| Compound | Space group | System | Method | Result |
|---|---|---|---|---|
| AsCl6CsHg | P312 | - | HSE06 | calculated energy band gap 3.81 eV |
| Mg2NiRuAs2 | Ibam | 99Ru Mössbauer spectrum | r2SCAN | Ru isomer shift δ (vs. Ru metal) -0.56 mm/s; nuclear quadrupole coupling constant of ruthenium 0.14 mm/s; electric field gradient V_zz at Ru 1.86 ×10²¹ V/m²; η_Q(Ru) 0.84 |
| Ba3LuRu2O9 | P63/mmc | - | r2SCAN | bulk modulus 134 GPa |
| Mg4RhSc5 | P4/mmm | - | r2SCAN | product of resistivity and electron mean free path along the least favourable axis 15.9 ×10⁻¹⁶ Ω m²; spin polarization of the current -2 % |
| TiPt12Zn3 | P4/mmm | - | r2SCAN | heat of formation -0.53 eV atom⁻¹ |
| P2Sc6SiTe3 | C2/m | - | r2SCAN | wavelength at the reflectance minimum 460 nm; dip reflectance 35 % |
| Cs2S5Th2 | Cmce | - | r2SCAN+rVV10 shifted to the HSE06 gap | calculated excess of the optical onset over the energy gap 1.09 eV; direct absorption edge (α = 10 μm⁻¹) 3.43 eV; direct absorption coefficient at 589 nm 0.74 per μm; limiting efficiency of a 0.5-micrometre-thick solar cell based on the direct absorption spectrum 11.6 % |
| Fr5I6Na | C2/m | - | r2SCAN+rVV10 | electric field gradient V_zz at Na 0.191 ×10²¹ V/m²; η_Q(Na) 0.05; Na quadrupolar coupling constant C_Q (absolute value) 0.481 MHz; position of the highest-frequency peak in the sodium NQR spectrum 0.241 MHz |
| Bi2OSe2 | Ibam | - | r2SCAN | energy above the hull (EAH) 102 meV per atom; cohesive energy 3.13 eV atom⁻¹; ρ 8.12 g/cm^3; energy of formation including the spin-orbit interaction -0.500 eV atom⁻¹ |
| Ba2MgV2Si4O14 | P1 | - | HSE06 | calculated energy band gap 2.52 eV |
| Ge2ScZn2 | Cmcm | - | r2SCAN | interband ε_2 at 3 eV 20; interband ε_2 at 5 eV 7.8 |
| ordered HgTe0.5S0.5 | I-42d | - | r2SCAN+rVV10 | real part of the dielectric function at 633 nm 12; imaginary part of the relative permittivity at 633 nm 7.4 |